Calculated properties

formula	space group	case	functional	result
tetragonal ordered Si0.5Ge0.5S2	I41/a, no. 88	-	r2SCAN+D3(BJ)	lowest optical phonon at the zone centre (negative if imaginary) 42.16 cm⁻¹
trigonal IrTeBr	P3m1, no. 156	-	rev-vdW-DF2	lowest optical phonon at the zone centre (negative if imaginary) 114.8 cm⁻¹; mean lattice thermal conductivity at 300 K 12.43 W/(m K); lattice thermal conductivity across the c axis at 300 K 17.83 W/(m K); lattice thermal conductivity along the c axis at 300 K 1.619 W/(m K); mean lattice thermal conductivity at 300 K with a single isotope of each element 12.59 W/(m K)
tetragonal GeTe3	P4/mmm, no. 123	-	LDA	lowest optical phonon at the zone centre (negative if imaginary) -91.65 cm⁻¹
TiAl3-type VPt3	-	+1.5% uniaxial strain along [110]	PBEsol	lowest optical phonon at the zone centre (negative if imaginary) 115.2 cm⁻¹
tetragonal HfZrAg	P4/nmm, no. 129	-	HSE06	lowest optical phonon at the zone centre (negative if imaginary) 66.56 cm⁻¹
tetragonal Cs2SbO3F	I4mm, no. 107	-	r²SCAN	lowest optical phonon at the zone centre (negative if imaginary) 74.47 cm⁻¹; mean electronic relative permittivity 3.475; long-wavelength refractive index (mean over directions) 1.864; birefringence (extraordinary less ordinary index) -0.159
monoclinic Mg2Pb2Se3Te	Cm, no. 8	-	PBEsol	lowest optical phonon at the zone centre (negative if imaginary) 48.07 cm⁻¹; mean electronic relative permittivity 13.74; long-wavelength refractive index (mean over directions) 3.706
trigonal Cd3MgS2Se2	P3m1, no. 156	-	PET-OMat-S (machine-learned potential)	lowest optical phonon at the zone centre (negative if imaginary) 32.52 cm⁻¹; mean lattice thermal conductivity at 300 K 6.956 W/(m K); lattice thermal conductivity across the c axis at 300 K 7.538 W/(m K); lattice thermal conductivity along the c axis at 300 K 5.792 W/(m K); mean lattice thermal conductivity at 300 K with a single isotope of each element 7.167 W/(m K)
PtS2Cl2	C2/m	+2.4% uniaxial strain along [010]	vdW-DF-cx	lowest optical phonon at the zone centre (negative if imaginary) 107.4 cm⁻¹
Ca3Y	Pm-3m	-	r²SCAN	lowest optical phonon at the zone centre (negative if imaginary) 116.2 cm⁻¹; electron-phonon coupling constant λ 0.322; electrons' mean free path at 300 K 5.629 nm
tetragonal KAg2PTe4	I-42m, no. 121	-	PBEsol	lowest optical phonon at the zone centre (negative if imaginary) -33.10 cm⁻¹
wolframite-type zinc tungsten oxide	-	-	r²SCAN	lowest optical phonon at the zone centre (negative if imaginary) 87.16 cm⁻¹